Simulation summary

We ran ωB97M-V/C-PCM//B3LYP-D4 on P–F bond cleavage in [PH(O)2–F]⁻ via acid hydrolysis with aqueous H3O⁺ (plus 3 explicit H2O, etchant conc. 1 M, proceeding associatively) (remark: this method missed its lab check; probably too high, as the hydronium must stay beside the bond) and found that its complexation free energy at 25 °C (reactant complex minus separated reactants) is -9.6 kJ mol⁻¹, its relative Gibbs energy of TS1 (P-O bond forming and H transfer, 25 °C, separated reactants taken as zero) is 72.8 kJ mol⁻¹, its G(first intermediate, adduct) − G(separated reactants) at 25 °C is 73.1 kJ mol⁻¹, its G(INT2, adduct) − G(separated reactants) at 25 °C is 25.2 kJ mol⁻¹, its TS3 free energy relative to infinitely separated reactants (P–F scission with 2 H transfers, T = 25 °C) is 42.9 kJ mol⁻¹ and its Gibbs free energy of the product complex relative to the separated reactants at 25 °C is -22.3 kJ mol⁻¹. When Ge–Si bond cleavage in Ge(SiH3)3-SiH3 (a cluster model of SiGe) by OH⁻ in aqueous solution (3 additional explicit water molecules, 1 M etchant, direct pathway without adduct formation) is calculated with ωB97M-V/SMD//B3LYP-D4 (remark: this method missed its lab check), the complexation free energy at 25 °C (reactant complex minus separated reactants) is 32.3 kJ mol⁻¹, the relative Gibbs energy ΔG of the intermediate (bond cleaved, incoming group bound to the central atom, 25 °C, separated reactants as zero) is 120.9 kJ mol⁻¹, the free energy of the hydrogen-transfer transition state TS2 with respect to the isolated reactants at 25 °C is 133.6 kJ mol⁻¹ and the Gibbs free energy of the product complex relative to the separated reactants at 25 °C is 40.5 kJ mol⁻¹.